Simulation summary

[rev-vdW-DF2//r2SCAN+rVV10] clean Si(111)-2×2 with adatoms, reaction Al(CH3)3(g) → Al(CH3)2* + CH3* (dissociative adsorption; Al(CH3)2 goes to the Si rest atom and CH3 to the Si adatom) at an adatom and the nearest rest atom (bare Si and bare Si), 1.54 nm² cell (remark: r2SCAN+rVV10 missed its lab check on barriers): activation barrier from the adsorbed state = 0.23 eV, apparent barrier referenced to separated reactants = -0.84 eV, reverse activation barrier Ea(rev) = 1.26 eV
[r2SCAN+rVV10] a-SiOₓ (x = 1.75, Si40O70 model), reaction Si-O + HCl → Si-Cl + H-O of one molecule with one Si-O bond, at one 1.64 Å bond picked for a low product, with the attacked Si bonded to 3 O and 1 Si, and the leaving O to 2 Si at an angle of 139° to the bond, in the product (remark: the glass is a bond-switching model): net atomic charge on the attacked Si (Bader) = 2.15 e, Bader charge on the leaving O atom = -1.47 e, Bader charge on the Cl atom of the molecule = -0.76 e, q_Bader(transferred H) = 0.66 e
[RPBE//rev-vdW-DF2] the reaction MoH2(EtCp)2* → MoH2(cyclo[C(CH2CH2)CHCHCHCH])(EtCp)* + H* on Mo(110) precovered with 9.1 CO per nm², 1.75 nm² cell (remark: the barrier may be far too high, as the path may not begin at the reactant's lowest pose): transition-state energy referenced to the vapor-phase reactant = 4.34 eV, transition-state energy relative to that on the clean surface, both referenced to the gas phase = 5.50 eV
[HSE06+D3(BJ)] V_O near the a-Al2O3/1L-WSe2 interface, 1.7 Å into the amorphous Al2O3 from interface 1, total charge +2, reaction: H in the O vacancy + H on a nearby anion → the vacancy + H2 (remark: one path at one site in one model; the vacancy has moved by the end; may include a change elsewhere in the stack; a higher saddle may be missing; more than one step, with one saddle converged; not checked against measurements): backward barrier = 2.17 eV
[harmonic transition-state theory on r2SCAN+rVV10//rev-vdW-DF2] reaction Ni(cyclo[CCHCHCHCH])(Cp)* → Ni(Cp)* + cyclo[CCHCHCHCH]* on Ni/Si-terminated NiSi(010) (axes b < a < c) (remark: the same calculation in rev-vdW-DF2 missed its lab check on barriers; an adsorbate's ring lies on the surface, and has nearly left its metal; the surface itself rearranges; the barrier may be far too high, as the path may not begin at the reactant's lowest pose): log10 k_fwd (s⁻¹) at 200 °C = 8.5, log10 k_fwd (s⁻¹) at 300 °C = 9.4, log10 k_fwd (s⁻¹) at 400 °C = 10.0
[optB88-vdW on rev-vdW-DF2 geometries] bare RuAl(110), ordered monolayer of the sulfonic acid C8H18O3S (R-SO3H → RSO3* + ½ H2, R = octyl) (remark: not checked against measurements; r2SCAN+rVV10's magnetism here may be an artefact; a small difference, which magnifies errors): ΔE per added molecule (3.19 → 3.99 molecules/nm², ΔE < 0 favorable) = -3.0 eV
[PBEsol (partly with r2SCAN force constants) + T-matrix and Boltzmann transport] ZnInGaO4 (space group #160), Fe_Zn, ordered structure, charge state +1, 5 unpaired electrons, free-carrier scattering neglected, defect concentration 1 × 10²⁰ cm⁻³ (remark: the same calculation in r2SCAN missed its lab check on dopants that give free carriers; the defect's scattering is probably a little low; leaves out scattering by the defect's spin or reorientation; the real, disordered material conducts heat much less well): average rate of phonon scattering by defects at 0.5 THz from bond-stiffness changes alone = 0.0023 ns⁻¹, average rate of phonon scattering by defects at 1.5 THz from bond-stiffness changes alone = 0.40 ns⁻¹
[G0W0@ωB97X-D3(BJ)//ωB97X-D3(BJ)] gaseous Mn(allyl)2, name: bis(allyl)manganese (remark: not checked against measurements; a ground state's spin is unsure): binding energy of the occupied level numbered 13 from the HOMO, degenerate sets counted once = 12.9 eV, binding energy of the occupied level numbered 14 from the HOMO, degenerate sets counted once = 13.0 eV, binding energy of the occupied level numbered 15 from the HOMO, degenerate sets counted once = 13.0 eV, binding energy of the occupied level numbered 16 from the HOMO, degenerate sets counted once = 13.2 eV, binding energy of the occupied level numbered 17 from the HOMO, degenerate sets counted once = 13.3 eV, binding energy of the occupied level numbered 18 from the HOMO, degenerate sets counted once = 13.4 eV
[DD-r2SCAN] hexagonal La2O3, O_i-Zr_La, most stable configuration of each charge state (remark: the supercell may bias an open shell's anisotropy; not checked against measurements): strain derivative of the defect formation energy, dE_f/dε, for biaxial tension in the (001) plane, q = +2, EF at the VBM = 63 meV/%, lowest slope of formation energy vs. tensile strain among defect orientations, uniaxial stress along [100], charge +2, Fermi level at the valence band maximum = -34 meV/%, upper limit over orientations of the formation energy vs. tensile strain slope, uniaxial stress along [100], charge +2, Fermi energy at the valence band edge = 64 meV/%
[DFT-r2SCAN] TiSi (space group #62), brittle cleavage parallel to the (011) crystallographic plane, FeB-type structure, b < c < a setting, cleaved across a 0.62 Å interplanar gap, Si-terminated on both faces (remark: r2SCAN probably overstates the clean faces' magnetism): maximum atomic moment m_max at a rigid cleavage opening of 1.9 Å = 0.40 μB, maximum atomic moment m_max at a rigid cleavage opening of 2.6 Å = 0.49 μB, maximum atomic moment m_max at a rigid cleavage opening of 3.6 Å = 0.49 μB, largest site magnetic moment with the two halves moved rigidly far apart = 0.49 μB
[G0W0@ωB97X-D3(BJ)//ωB97X-D3(BJ)] gaseous AgCp, name: (cyclopentadienyl)silver (remark: not checked against measurements): binding energy of the occupied level numbered 7 from the HOMO, degenerate sets counted once = 12.8 eV, binding energy of the occupied level numbered 8 from the HOMO, degenerate sets counted once = 13.1 eV, binding energy of the occupied level numbered 9 from the HOMO, degenerate sets counted once = 13.6 eV, binding energy of the occupied level numbered 10 from the HOMO, degenerate sets counted once = 16.6 eV, binding energy of the occupied level numbered 11 from the HOMO, degenerate sets counted once = 17.1 eV, binding energy of the occupied level numbered 12 from the HOMO, degenerate sets counted once = 21.4 eV
[DD-r2SCAN] zinc-blende Si0.5Ge0.5, O_i-H_i, ordered alloy, total magnetic moment 0 μB for q = +1 and 1 μB for q = 0, metastable configuration for q = +1 (remark: one charge is never the lowest (negative U)): (+1/0) CTL above the VBM = 0.68 eV, (+1/0) CTL below the CBM = 0.42 eV
[ωB97M-V/SMD//B3LYP-D4 with 12 explicit outer waters] binding of C2H3O2⁻ to [Ga(C2H3O2)2(H2O)4]⁺ in water to form [Ga(C2H3O2)3(H2O)3] and H2O, ligand, in any protonation state: acetate (remark: this method missed its lab check; the method's mean absolute error on like measurements is 2.5 log units): log stability constant (log₁₀ K) at 25 °C = 2.2, standard reaction Gibbs energy at 25 °C = -12.7 kJ/mol
[optB86b-vdW on r2SCAN geometries] VN (space group P-6m2), Sn migration by the vacancy mechanism, on N's site, paired with a vacancy of N (remark: not checked against measurements; a structure wasn't relaxed in its final electronic state; an upper bound; activation energies built on it missed their lab check): migration barrier within the (001) plane = 3.62 eV, upper-bound activation energy for migration in three dimensions = 4.03 eV, highest saddle-point energy for solute jumps, relative to the most stable solute–vacancy pair = 2.41 eV
[r2SCAN+rVV10//rev-vdW-DF2] the reaction CH3CH2CH3* → CH3CH2CH2* + H* on Al/Cu-terminated θ-CuAl2(101) (remark: not checked against measurements): ΔE_rxn (species adsorbed separately) = -0.05 eV
[TASK] Ge•(Si₂Ge) dangling bond near the relaxed Si0.5Ge0.5(001)/SiO2 boundary, 0.6 Å deep in Si0.5Ge0.5, measured from interface 2 (remark: one site in one model; one charge is only metastable; the same calculation in HSE06 failed its lab check on Si and SiC): ε(+1/0) − E_VBM, Si0.5Ge0.5 = -0.66 eV
[r2SCAN on r2SCAN+rVV10 geometries] hydroxylated wurtzite ZnO(0001) with a bridging OH density of 5.6 × 10¹⁴ cm⁻², Cl atom (in Cl2Ga; bonded to Ga) of the adsorbed product of the step O-H* + GaCl3 → O-GaCl2* + HCl, adsorption density 0.92 nm⁻² (remark: the slab has an unscreened polarization field; the product may have lower forms): ground-state partial charge on Cl from Bader analysis = -0.62 e, Bader charge on core-ionised Cl, counting the hole's positive charge = 0.11 e, adsorbate's uptake of Bader electrons in response to core ionisation (overstates the charge transfer) = 0.26
[r2SCAN+rVV10] monoclinic (P21/c) Hf0.5Zr0.5O2 with N on 3.12% of the anion sites and compensating vacancies on 1.56% of the O sites, clamped to the polar phase's (111) plane at 0% biaxial strain, in its own lowest orientation, one quasi-random Hf16Zr16O61N2 cell (remark: the monoclinic phase is strongly distorted): effective coordination number around N = 3.7, average bond distance of N to its bonded neighbors = 2.138 Å
[r2SCAN on HSE06 geometries] monoclinic Ga2O3, O_i-Ti_Ga, charge 0, spin 1/2, on the Ga site with 6 O at a mean 2.00 Å, about C1 symmetry, nucleus: O with 1 Ti at 1.93 Å, 1 O at 1.97 Å and 1 Ga at 2.01 Å, part of the defect and with the most spin (remark: this charge is never the stable one): oxygen-17 quadrupole coupling constant (QCC) = -6.91 MHz, atomic spin population (Voronoi partitioning) = 0.576 electrons
[r2SCAN on HSE06 geometries] 3C-GaP, Cu_Ga, charge -1, spin 1/2, about C1 symmetry, nucleus: P with 4 Ga at 2.36 to 2.38 Å, 5.89 Å from the atom with the most spin, mean of 2 alike (remark: the isotropic part lacks core polarization): ³¹P isotropic hyperfine interaction a_iso = 29.1 MHz, dipolar ³¹P hyperfine coupling T (A∥ = A_iso + 2T) = 10.8 MHz
[r2SCAN+rVV10] one Nb atom on free-standing monolayer 1H-MoS2 with Nb in place of one Mo (remark: not checked against measurements; a trap on the path costs more to leave; assumes that the spin changes freely): energy barrier for passing through the monolayer from the landing site = 2.72 eV
[rev-vdW-DF2] NiCp(NO) adsorbed on Ni-terminated δ-Ni2Si(100) (axes b < a < c) precovered with 15.3 Si per nm², cell cross-section 1.05 nm^2: minimum adsorbate–surface Ni–Si distance = 2.27 Å, minimum adsorbate–surface N–Si distance = 1.83 Å, minimum adsorbate–surface O–Si distance = 1.75 Å, largest Ni-C bond length inside the adsorbate = 2.17 Å, length of the longest C-C bond within the adsorbed species = 1.45 Å, Ni–N bond distance in the adsorbate = 1.99 Å
[r2SCAN+rVV10 with PBEsol's Born charges and ε∞] Ba-site-substituted BaTiO3 in the perovskite structure (2 Pb per 8 f.u.), one SQS cell, no residual stress, Cm, pseudocubic axes a ≤ b ≤ c, single domain, 0 K, strain held fixed (remark: this method missed its lab check; the cell is polar, so this may be a frozen ferroelectric's response): smallest principal component of the static permittivity tensor = 30.5, intermediate principal static dielectric constant = 143, largest eigenvalue of the static dielectric tensor = 185
[DFT-r2SCAN] amorphous In-Ga-Zn oxide (In:Ga:Zn = 1:3:6), O atom (bonded to 3 Zn; 3.09 Å from the defect) at an O vacancy holding one H (charge +1; as H on metal; the missing O was bonded to 1 Ga and 3 Zn; nearest metals Zn at 1.8 Å, Zn at 1.8 Å, Zn at 2.7 Å, Zn at 2.9 Å and Ga at 2.9 Å) (remark: not checked against measurements; a learned potential made the glass; includes a lasting rearrangement of the glass; without the cell's charged background, about 0.2 eV higher per unit of positive charge; with the core hole its sign may differ): initial-state O 1s core-level binding energy shift relative to the O average in the defect-free film = -0.31 eV, initial-state O 1s core-level shift (CLS) from the same atom's binding energy in the pristine structure = -0.15 eV
[rev-vdW-DF2] individual indium atom on otherwise adsorbate-free germanium (100) with rows of buckled dimers forming a p(2×2) structure (remark: the same calculation in r2SCAN+rVV10 missed its lab check on barriers; the search for paths was incomplete): lowest-barrier direction's hop activation energy = 0.255 eV, hopping diffusion barrier E_hop along the next-easiest direction after the easiest = 0.344 eV
[LC-ωPBE-D3(BJ)/SMD//B3LYP-D4] aqueous cleavage of the Si-As bond of SiF3-AsH2 (a cluster model of arsenic-doped silicon) by water, model with 3 extra explicit waters, reacting associatively in pure water (remark: this method missed its lab check; in ωB97M-V/SMD it lies below a neighboring minimum, so is no barrier from that side): Gibbs free energy change at 25 °C from the separated reactants to transition state 1 (Si-O bond-forming step) = 28.8 kJ/mol, G_rel of the 2nd TS (H transfer, 25 °C, reference: reactants at infinite separation) = 10.8 kJ/mol
[DFT-HSE06] wurtzite GaN (space group #186), Fe_Ga-As_N, charge -1, spin 2, about C1 symmetry, nucleus: Fe with 3 N at 1.98 to 2.08 Å and 1 As at 2.31 Å, part of the defect and with the most spin (remark: transition-metal guests' couplings missed their lab check; the orbital term is left out, and may be large): principal value of A(⁵⁷Fe) closest to zero = -0.47 MHz, ⁵⁷Fe hyperfine principal value of intermediate magnitude = -16.3 MHz, largest-magnitude principal value of the ⁵⁷Fe hyperfine tensor = -18.1 MHz, core-electron contribution to the iron-57 contact hyperfine constant = -28.4 MHz
[DFT-r2SCAN] a-InGaZnO (In:Ga:Zn = 3:1:1), In atom (with a share of the trapped electrons; neighbours O at 2.18, 2.19, 2.29 and 2.58 Å; nearest metal Zn at 2.72 Å; 2.22 Å from the defect) at an O vacancy holding one H (charge -1; as H on metal; the missing O was bonded to 2 In and 2 Zn; nearest metals Zn at 1.9 Å, In at 2.2 Å, In at 2.3 Å, Zn at 2.3 Å and Zn at 3.0 Å) (remark: not checked against measurements; a learned potential made the glass; it may ionize in a larger cell; metals trap two of the electrons, and in HSE06 such forms are almost never as stable as charge +1; without the cell's charged background, about 0.2 eV higher per unit of positive charge; with the core hole its sign may differ): initial-state In 1s core-level binding energy shift relative to the In average in the defect-free film = 0.09 eV, initial-state In 1s core-level shift (CLS) from the same atom's binding energy in the pristine structure = 0.12 eV
[B3LYP-D4/C-PCM] cleavage of the Ge–Si bond by aqueous HF2⁻ in the GeH2(SiH3)-SiH3 cluster model of SiGe, no added explicit waters, c(etchant) = 1 mol dm⁻³, adduct-free direct pathway (remark: this method missed its lab check; with so few waters the barrier may be far off; ωB97M-V's barriers for Ge and SiGe are far above those from measured etch rates): ΔG at 25 °C from the lower to the upper of the two points defining the ωB97M-V barrier = 151.9 kJ/mol
[r2SCAN with semicore states] amorphous ternary oxide containing indium and gallium in a mole ratio of 3 to 1, O atom (bonded to 4 In at 2.08 to 2.25 Å), melt-quench model no. 6, without defects (remark: such values missed their lab check; a learned potential made the glass): ¹⁷O quadrupolar coupling constant C_Q = -1.99 MHz
[DFT-r2SCAN] amorphous ternary oxide containing indium and zinc in a mole ratio of 2 to 1, In atom (bonded to 6 O; 3.87 Å from the defect) at an O vacancy with one H 3.8 Å away (charge -1; as H on metal; the missing O was bonded to 3 In and 1 Zn; the metals nearest to the vacant site are Zn at 1.8 Å, In at 1.8 Å, In at 2.2 Å, Zn at 2.9 Å and In at 3.2 Å) (remark: not checked against measurements; a learned potential made the glass; it may ionize in a larger cell; metals trap two of the electrons, and in HSE06 such forms are almost never as stable as charge +1; without the cell's charged background, about 0.2 eV higher per unit of positive charge; with the core hole its sign may differ): initial-state In 1s core-level binding energy shift relative to the In average in the defect-free film = -0.29 eV, initial-state In 1s core-level shift (CLS) from the same atom's binding energy in the pristine structure = 0.15 eV
[DFT-r2SCAN] amorphous In-Ga-Zn oxide (In:Ga:Zn = 3:2:1), Zn atom (neighbours O at 1.98, 1.98 and 1.99 Å; H at 1.67 Å; nearest metal Zn at 3.15 Å; 1.67 Å from the defect) at an O vacancy with one H 2.4 Å away (charge -1; as H on metal; the missing O was bonded to 1 In, 1 Ga and 2 Zn; the metals nearest to the vacant site are In at 1.7 Å, In at 1.9 Å, Ga at 2.5 Å, In at 2.5 Å and In at 3.4 Å) (remark: not checked against measurements; a learned potential made the glass; it may ionize in a larger cell; metals trap two of the electrons, and in HSE06 such forms are almost never as stable as charge +1; without the cell's charged background, about 0.2 eV higher per unit of positive charge; with the core hole its sign may differ): initial-state Zn 1s core-level binding energy shift relative to the Zn average in the defect-free film = 0.38 eV, initial-state Zn 1s core-level shift (CLS) from the same atom's binding energy in the pristine structure = 0.25 eV